Computed values

At the revTPSS level, Cd2Re2O7 (#227) shows a spin magnetic moment of Re of 0.00 μB.